Relaxed structures from a DFT study of Si on Ga's site next to a vacancy of Ga in GaP (F-43m)

They can include metastable forms, forms that only their symmetry keeps from distorting, and reference structures, such as a clean host or a free molecule. Many lattices were held, and may come from another functional. Learned potentials proposed many of the starting structures, and made any amorphous part.

A supercell with the defect (106 Ga, 108 P and 1 Si atoms, net moment 2 μB), relaxed in HSE06:
215
Lattice="0 0 16.3558 0 16.3559 0 -16.3559 0 0" pbc="T T T"
Ga -5.445 0.003 0.003
Ga -0.003 5.445 0.003
Ga -8.18 8.18 -0.001
Ga -10.895 10.896 0.022
P -15.023 1.384 1.341
P -14.926 12.317 1.294
P -12.316 14.926 1.294
P -1.382 15.025 1.339
P -9.558 1.345 1.36
P -4.097 1.388 1.351
P -12.279 4.08 1.357
P -6.824 4.088 1.361
P -1.388 4.097 1.351
P -14.995 6.816 1.362
P -9.545 6.812 1.361
P -4.088 6.824 1.361
P -12.263 9.529 1.363
P -6.811 9.545 1.361
P -1.345 9.558 1.359
P -9.529 12.263 1.363
P -4.08 12.279 1.357
P -6.816 14.995 1.362
Ga -8.18 -0.001 2.723
Ga -2.731 0.035 2.702
Ga -10.915 2.72 2.717
Ga -5.457 2.73 2.723
Ga -0.035 2.732 2.703
Ga -13.636 5.447 2.721
Ga -8.181 5.449 2.725
Ga -2.73 5.457 2.723
Ga -10.9 8.169 2.732
Ga -5.449 8.181 2.725
Ga 0.001 8.18 2.723
Ga -13.607 10.912 2.712
Ga -8.168 10.9 2.732
Ga -2.72 10.915 2.717
Ga -10.912 13.606 2.712
Ga -5.447 13.636 2.721
Ga -16.335 13.685 2.667
Ga -13.684 16.335 2.668
P -12.288 1.337 4.048
P -1.337 12.289 4.048
P -6.821 1.364 4.089
P -1.372 1.372 4.089
P -15.001 4.082 4.077
P -9.55 4.082 4.086
P -4.093 4.093 4.089
P -12.271 6.809 4.088
P -6.816 6.816 4.088
P -1.364 6.821 4.089
P -9.539 9.539 4.089
P -4.082 9.55 4.085
P -14.99 9.559 4.071
P -12.266 12.266 4.093
P -6.809 12.271 4.088
P -14.994 14.994 4.085
P -9.559 14.99 4.071
P -4.081 15.002 4.076
Ga -5.449 0.005 5.45
Ga -0.008 0.008 5.446
Ga -13.64 2.71 5.432
Ga -0.005 5.45 5.45
Ga -13.632 8.183 5.444
Ga -16.352 10.918 5.44
Ga -8.183 13.632 5.444
Ga -2.71 13.641 5.431
Ga -10.918 16.352 5.441
Ga -8.184 2.724 5.455
Ga -2.732 2.732 5.456
Ga -10.91 5.445 5.454
Ga -5.453 5.453 5.454
Ga -8.176 8.176 5.454
Ga -2.724 8.184 5.454
Ga -10.899 10.899 5.456
Ga -5.445 10.91 5.453
Ga -13.632 13.633 5.453
P -14.996 1.36 6.813
P -9.553 1.357 6.811
P -4.089 1.363 6.819
P -12.277 4.075 6.806
P -6.817 4.087 6.816
P -1.363 4.089 6.82
P -14.993 6.814 6.811
P -9.544 6.812 6.814
P -4.087 6.817 6.816
P -12.268 9.54 6.814
P -6.812 9.544 6.814
P -1.357 9.553 6.811
P -14.994 12.271 6.814
P -9.54 12.268 6.814
P -4.075 12.277 6.806
P -12.271 14.994 6.815
P -6.815 14.993 6.811
P -1.36 14.996 6.813
Ga -13.637 -0.001 8.183
Ga -8.178 0.001 8.18
Ga -2.721 0.003 8.186
Ga -10.915 2.72 8.182
Ga -5.452 2.726 8.183
Ga -0.003 2.721 8.186
Ga -13.637 5.44 8.182
Ga -8.18 5.45 8.18
Ga -2.726 5.452 8.184
Ga -10.906 8.174 8.179
Ga -5.45 8.18 8.179
Ga -0.001 8.178 8.18
Ga -13.631 10.905 8.177
Ga -8.174 10.906 8.179
Ga -2.72 10.915 8.181
Ga -16.354 13.636 8.183
Ga -10.905 13.631 8.177
Ga -5.44 13.637 8.182
P -6.809 1.358 9.547
P -9.546 4.085 9.539
P -4.085 4.086 9.547
P -12.271 6.813 9.542
P -6.815 6.815 9.54
P -1.358 6.809 9.548
P -14.993 9.546 9.543
P -9.541 9.541 9.54
P -4.085 9.546 9.539
P -12.267 12.267 9.539
P -6.813 12.271 9.542
P -9.546 14.993 9.543
P -12.279 1.36 9.552
P -1.358 1.358 9.556
P -14.993 4.074 9.557
P -1.36 12.279 9.552
P -14.995 14.995 9.55
P -4.074 14.993 9.557
Ga -10.913 -0.001 10.911
Ga -5.431 0.006 10.922
Ga -13.649 2.697 10.943
Ga -8.177 2.725 10.903
Ga -2.724 2.724 10.923
Ga -10.91 5.446 10.905
Ga -0.006 5.431 10.922
Ga -5.451 5.451 10.905
Ga -13.634 8.181 10.908
Ga -8.177 8.177 10.904
Ga -2.724 8.178 10.903
Ga -10.905 10.905 10.903
Ga -5.446 10.91 10.905
Ga 0.001 10.912 10.911
Ga -13.629 13.629 10.906
Ga -8.181 13.634 10.908
Ga -2.697 13.649 10.943
Ga -16.352 16.353 10.936
P -15 1.332 12.329
P -9.543 1.362 12.265
P -4.061 1.352 12.298
P -12.273 4.085 12.269
P -6.814 4.086 12.267
P -1.352 4.061 12.298
P -14.995 6.814 12.265
P -9.543 6.813 12.266
P -4.086 6.814 12.267
P -6.813 9.543 12.266
P -1.362 9.543 12.266
P -12.267 9.551 12.277
P -14.995 12.281 12.277
P -9.55 12.267 12.277
P -4.085 12.273 12.269
P -12.281 14.995 12.277
P -6.814 14.995 12.265
P -1.332 15.001 12.329
Ga -8.172 0.006 13.626
Ga -10.909 2.721 13.627
Ga -5.441 2.727 13.629
Ga -13.642 5.444 13.63
Ga -8.177 5.449 13.63
Ga -2.727 5.44 13.629
Ga -10.907 8.173 13.63
Ga -5.449 8.177 13.63
Ga -0.006 8.172 13.626
Ga -13.65 10.911 13.628
Ga -8.173 10.906 13.63
Ga -2.722 10.909 13.627
Ga -5.444 13.642 13.63
Ga -10.91 13.65 13.628
Ga -2.644 0.058 13.722
Ga -0.058 2.643 13.722
Ga -16.282 13.668 13.71
Ga -13.668 16.28 13.711
P -12.278 1.358 14.983
P -6.813 1.364 14.993
P -15.01 4.087 14.983
P -9.545 4.085 14.991
P -4.088 4.088 14.997
P -12.271 6.81 14.99
P -6.817 6.817 14.993
P -1.364 6.813 14.993
P -14.992 9.535 14.99
P -9.547 9.547 14.99
P -4.085 9.545 14.991
P -12.286 12.287 15.035
P -6.81 12.271 14.99
P -1.358 12.278 14.983
P -9.535 14.992 14.99
P -4.087 15.009 14.983
P -1.24 1.239 15.192
P -15.016 15.015 15.205
Ga -13.651 2.722 16.329
Ga -2.686 2.686 16.3
Ga -16.352 10.918 16.327
Si -13.638 13.638 16.284
Ga -2.722 13.651 16.33
Ga -10.918 16.352 16.328
Ga -8.185 2.717 16.352
Ga -10.909 5.446 16.351
Ga -5.449 5.449 16.354
Ga -13.632 8.17 16.353
Ga -2.717 8.185 16.352
Ga -5.446 10.909 16.351
Ga -8.17 13.632 16.353

A supercell with the defect (106 Ga, 108 P and 1 Si atoms), relaxed in HSE06:
215
Lattice="0 0 16.3558 0 16.3559 0 -16.3559 0 0" pbc="T T T"
Ga -8.19 2.713 -0.001
Ga -2.73 2.732 0.02
Ga -10.914 5.441 -0.001
Ga -5.451 5.446 0
Ga -13.624 8.187 0.004
Ga -8.177 8.179 0.002
Ga -8.178 13.627 0
Ga -10.937 16.292 0.021
P -12.317 14.827 1.227
P -15.048 1.294 1.292
P -1.319 15.061 1.294
P -9.554 1.341 1.355
P -4.1 1.37 1.361
P -12.284 4.066 1.358
P -6.821 4.083 1.36
P -1.359 4.096 1.361
P -14.988 6.816 1.362
P -9.544 6.806 1.361
P -4.085 6.813 1.362
P -12.245 9.54 1.358
P -6.803 9.541 1.363
P -1.358 9.545 1.361
P -15.022 12.219 1.39
P -9.52 12.257 1.371
P -4.073 12.285 1.36
P -6.813 14.993 1.363
Ga -13.607 16.237 2.611
Ga -2.72 0.027 2.712
Ga -10.908 2.706 2.716
Ga -5.461 2.732 2.731
Ga -0.012 2.705 2.704
Ga -13.628 5.446 2.721
Ga -8.182 5.447 2.726
Ga -2.724 5.457 2.73
Ga -16.348 8.182 2.722
Ga -10.899 8.175 2.726
Ga -5.447 8.177 2.726
Ga -13.592 10.905 2.722
Ga -8.167 10.902 2.729
Ga -2.721 10.91 2.72
Ga -10.915 13.646 2.679
Ga -5.45 13.633 2.724
Ga -16.325 13.666 2.695
Ga -8.183 16.353 2.724
P -12.295 1.317 4.025
P -6.817 1.361 4.088
P -1.36 1.363 4.091
P -14.992 4.066 4.066
P -9.549 4.078 4.084
P -4.088 4.091 4.089
P -12.266 6.809 4.087
P -6.814 6.812 4.088
P -1.355 6.818 4.087
P -14.985 9.547 4.082
P -9.535 9.538 4.091
P -4.081 9.544 4.088
P -12.245 12.272 4.084
P -6.805 12.267 4.092
P -1.352 12.289 4.06
P -14.979 14.995 4.08
P -9.543 14.986 4.078
P -4.071 14.998 4.072
Ga -5.446 0.001 5.445
Ga -13.627 2.696 5.423
Ga -16.35 5.442 5.441
Ga -16.346 10.919 5.438
Ga -13.621 13.62 5.444
Ga -8.18 13.63 5.447
Ga -2.716 13.637 5.447
Ga -10.916 16.346 5.425
Ga -16.344 16.354 5.447
Ga -8.183 2.722 5.452
Ga -2.726 2.73 5.454
Ga -10.905 5.445 5.451
Ga -5.452 5.453 5.454
Ga -13.624 8.179 5.452
Ga -8.176 8.176 5.454
Ga -2.718 8.181 5.453
Ga -10.899 10.905 5.452
Ga -5.445 10.905 5.456
P -14.988 1.359 6.812
P -9.554 1.355 6.805
P -4.087 1.363 6.813
P -12.272 4.072 6.803
P -6.817 4.087 6.814
P -1.359 4.09 6.813
P -14.991 6.812 6.811
P -9.543 6.812 6.816
P -4.085 6.817 6.814
P -12.265 9.543 6.817
P -6.813 9.542 6.817
P -1.352 9.551 6.808
P -14.988 12.27 6.814
P -9.54 12.269 6.819
P -4.079 12.271 6.814
P -12.268 14.991 6.81
P -6.815 14.995 6.81
P -1.353 14.994 6.812
Ga -2.721 0.001 8.175
Ga -16.35 2.726 8.175
Ga -10.909 2.717 8.179
Ga -5.453 2.725 8.178
Ga -13.629 5.448 8.177
Ga -8.18 5.45 8.179
Ga -2.722 5.454 8.178
Ga -16.347 8.186 8.182
Ga -10.904 8.179 8.182
Ga -5.45 8.18 8.179
Ga -13.626 10.909 8.185
Ga -8.18 10.905 8.181
Ga -2.714 10.909 8.181
Ga -16.347 13.633 8.183
Ga -10.908 13.63 8.183
Ga -5.453 13.633 8.177
Ga -13.628 16.35 8.181
Ga -8.189 16.352 8.179
P -12.269 1.355 9.549
P -6.816 1.361 9.541
P -1.359 1.364 9.537
P -14.989 4.084 9.544
P -9.545 4.087 9.539
P -4.087 4.09 9.54
P -12.27 6.821 9.549
P -6.816 6.816 9.541
P -1.357 6.815 9.543
P -9.545 9.545 9.548
P -4.084 9.544 9.539
P -6.819 12.27 9.543
P -1.352 12.271 9.549
P -14.989 14.993 9.55
P -4.085 14.995 9.537
P -14.992 9.556 9.556
P -12.271 12.274 9.553
P -9.555 14.996 9.555
Ga -5.446 -0.001 10.906
Ga 0 0.004 10.907
Ga -13.631 2.716 10.913
Ga -8.183 2.722 10.905
Ga -2.722 2.726 10.901
Ga -16.349 5.448 10.908
Ga -10.906 5.451 10.907
Ga -5.452 5.453 10.904
Ga -13.625 8.201 10.924
Ga -8.18 8.179 10.906
Ga -2.719 8.182 10.904
Ga -16.34 10.933 10.937
Ga -10.906 10.912 10.92
Ga -5.453 10.905 10.901
Ga -13.629 13.637 10.933
Ga -8.189 13.63 10.914
Ga -2.723 13.633 10.903
Ga -10.93 16.343 10.938
P -14.986 1.346 12.279
P -9.544 1.36 12.269
P -4.079 1.367 12.276
P -12.266 4.083 12.271
P -6.817 4.09 12.266
P -1.36 4.079 12.278
P -14.989 6.817 12.268
P -9.546 6.819 12.27
P -4.085 6.816 12.266
P -6.815 9.543 12.267
P -1.357 9.546 12.269
P -12.276 9.579 12.305
P -14.996 12.309 12.321
P -9.555 12.277 12.288
P -4.089 12.269 12.262
P -12.297 14.994 12.323
P -6.813 14.995 12.264
P -1.361 14.994 12.265
Ga -16.333 2.716 13.629
Ga -10.912 2.711 13.637
Ga -5.454 2.728 13.63
Ga -13.624 5.456 13.628
Ga -8.184 5.451 13.632
Ga -2.721 5.456 13.63
Ga -16.346 8.187 13.629
Ga -10.905 8.192 13.636
Ga -5.453 8.178 13.63
Ga -8.183 10.906 13.632
Ga -2.726 10.907 13.624
Ga -5.456 13.627 13.623
Ga -2.721 16.339 13.626
Ga -8.18 16.353 13.631
Ga -13.606 10.992 13.713
Ga -10.941 13.613 13.693
Ga -16.336 13.717 13.698
Ga -13.708 16.314 13.72
P -12.266 1.335 14.995
P -1.339 1.338 15.036
P -6.815 1.365 14.99
P -14.991 4.092 14.991
P -9.547 4.082 14.992
P -4.08 4.084 14.99
P -12.266 6.818 14.995
P -6.813 6.811 14.993
P -1.356 6.819 14.99
P -14.982 9.548 14.99
P -9.538 9.546 14.999
P -4.086 9.543 14.991
P -6.811 12.266 14.992
P -1.361 12.276 14.976
P -9.531 14.993 14.992
P -4.095 14.996 14.988
P -12.31 12.37 15.139
P -14.981 14.95 15.191
Ga -13.632 2.702 16.325
Ga -10.911 10.942 16.343
Ga -0.003 10.905 16.325
Ga -2.717 13.635 16.328
Si -16.342 16.336 16.279
Ga -5.46 0 16.353
Ga -16.35 5.458 16.353
Ga -2.724 8.179 16.351
Ga -5.443 10.911 16.354
